First-principles data

[r2SCAN meta-GGA] RuSi (space group Pm-3m), free-standing 1.9 nm thick (100) film, 13 atomic layers, both faces Si-terminated, 300 K, current along [010] (remark: not checked against measurements): ballistic conductance per width (Fermi level shifted by -0.2 eV) = 14.1 G₀/nm, ballistic conductance per width (Fermi level shifted by -0.1 eV) = 15.4 G₀/nm, ballistic conductance per width (Fermi level shifted by +0.1 eV) = 14.7 G₀/nm, ballistic conductance per width (Fermi level shifted by +0.2 eV) = 12.5 G₀/nm
[HSE06 hybrid DFT] oxygen vacancy (V_O) in amorphous indium gallium zinc oxide with In:Ga:Zn = 3:1:1, number of atoms: 168, sample index: 5 (remark: a learned potential made the glass; not checked against measurements; the RPA puts such levels lower in energy): transition level below conduction band (+2/0, between each charge's most stable site) = -0.17 eV
[RPBE ΔSCF on r2SCAN+rVV10 geometries] (0001) face of ruthenium with 25% of its hcp hollows filled by oxygen in a 2×2 superstructure, C atom (bonded to H, C and S, and to Ru of the surface) of intact adsorbed thiophene, 0.99 nm⁻² coverage (remark: its lab check passed, but had no case like this; partly dissociated, with a bond stretched by over 18%; a bond of the surface opens): core-level C 1s binding energy (from the Fermi level, calibrated to one measured line) = 284.09 eV
[DFT-LDA] monoclinic HfO₂ (P21/c), film constrained in plane to the (111) net of the polar phase, biaxially strained by 0%, in its own energetically favored orientation (remark: not checked against measurements; the monoclinic phase is strongly distorted): energy relative to the polar Pca21 film = 58.4 meV per formula unit
[PBE0-D3(BJ)//ωB97X-D3(BJ)] electron-impact cracking of CF₃CH=CHCF₃ gas to F⁺ + CF₃CHCHCF₂ + 2e⁻, parent molecule: (E)-1,1,1,4,4,4-hexafluoro-2-butene: thermochemical threshold energy at 0 K = 21.98 eV
[r2SCAN ΔSCF on r2SCAN+rVV10 geometries] Co(0001) (clean surface), C atom (in C7H10Pt; bonded to H and 2 C, and to 2 Co of the surface) of reacted Pt(MeCp)Me3 (split into C7H10Pt (on Co) and 2 × CH3 (on Co)), 1.19 nm⁻² coverage (remark: not checked against measurements; other products may be lower): core-level C 1s binding-energy shift (relative to C bonded to H, 2 C and Pt in gaseous Pt(MeCp)Me3, 1.41, 1.43 and 2.33 Å from its heavy neighbours, after adding the adsorbate-free surface's work function) = -1.08 eV, initial-state part of the C 1s shift (relative to C bonded to H, 2 C and Pt in gaseous Pt(MeCp)Me3, 1.41, 1.43 and 2.33 Å from its heavy neighbours, after adding the adsorbate-free surface's work function) = 1.44 eV, final-state (screening) part of the C 1s shift (relative to C bonded to H, 2 C and Pt in gaseous Pt(MeCp)Me3, 1.41, 1.43 and 2.33 Å from its heavy neighbours, after adding the adsorbate-free surface's work function) = -2.52 eV
[scalar-relativistic LDA] isolated neutral Cr–Fe diatomic system, spin treatment: unrestricted, state: lowest found (remark: unlike r2SCAN's): net number of unpaired spins (0.2 Å apart) = 0.00
[ωB97M-V//ωB97X-D3(BJ)] unimolecular decomposition of RhH(CO)₄(g) to Rh(CO)₄(g) and H(g) (remark: not checked against measurements): bond dissociation energy at 0 K = 2.90 eV